Calculated properties

- HgMg₃S₂Se₂ (space group No. 156): DFT-PBEsol (remark: without LO-TO splitting) top zone-centre optical mode 358 cm-1
- rock-salt BaSe, +1.5% (001) biaxial strain, out-of-plane dimension fixed: DFT-PBEsol computed band gap Eg 1.79 eV [experiment: unstrained BaSe (NaCl type, Fm-3m): band gap 3.42 eV (single crystal, 2 K, indirect, X conduction band to Γ valence band)]